Within LDA, Zr3RuCd2 (space group P4/mmm) is found to have a density of states within about 0.2 eV of the Fermi level of 0.881 states/eV per atom. Within LDA+SOC, SrLaAuIn (space group F-43m) is found to have a density of states within about 0.2 eV of the Fermi level of 0.791 states/eV per atom and a mean Fermi velocity of 4.001 10⁵ m/s. Within HSE06, ZrAuIn2 (space group P4/mmm) is found to have a density of states within about 0.2 eV of the Fermi level of 0.322 states/eV per atom and a mean Fermi velocity of 7.169 10⁵ m/s. SrCuIn2Ge (space group I4mm) was studied in MS2, where its density of states within about 0.2 eV of the Fermi level equals 0.251 states/eV per atom. CmCo2 (space group Fd-3m) (on the lattice of CmPt2) was studied in PBEsol+SOC, where its density of states within about 0.2 eV of the Fermi level equals 1.558 states/eV per atom, its largest spin moment on one atom equals 6.193 μB and its largest orbital moment on one atom, in size equals 0.154 μB. PtPd3 (space group P-6m2) (on the lattice of PtAu3) was studied in HSE06, where its density of states within about 0.2 eV of the Fermi level equals 1.659 states/eV per atom and its mean Fermi velocity equals 2.981 10⁵ m/s. Ba2Au2SnAs (space group P-6m2) was studied in rMS-RPBEl, where its density of states within about 0.2 eV of the Fermi level equals 0.511 states/eV per atom. Within WC, Ti3Co (space group Immm) is found to have a density of states within about 0.2 eV of the Fermi level of 1.194 states/eV per atom and a mean Fermi velocity of 2.427 10⁵ m/s. HfMoS4 (space group R3m) was studied in rVV10, where its density of states within about 0.2 eV of the Fermi level equals 0.231 states/eV per atom, its shear modulus (Hill average) equals 25.43 GPa, its Young's modulus (Hill average) equals 65.29 GPa, its elastic constant C11 equals 160.8 GPa, its elastic constant C12 equals 64.28 GPa and its elastic constant C13 equals 11.75 GPa. Within optB88-vdW, B2 NiAl (space group Pm-3m) (+2% uniaxial strain along [110], other dimensions held) is found to have a density of states within about 0.2 eV of the Fermi level of 0.425 states/eV per atom, a mean Fermi velocity of 6.974 10⁵ m/s, an energy relative to the unstrained cell of 4.228 meV/atom and a uniaxial stress, positive in tension of 5.282 GPa. Si7C (space group Pm) (on the lattice of Ge7C) was studied in LDA (VWN), where its density of states within about 0.2 eV of the Fermi level equals 0.066 states/eV per atom. In2NAs (space group P3m1) (+3% biaxial strain in the (10-10) plane, other dimensions held) was studied in rSCAN, where its density of states within about 0.2 eV of the Fermi level equals 0.182 states/eV per atom and its mean Fermi velocity equals 3.707 10⁵ m/s.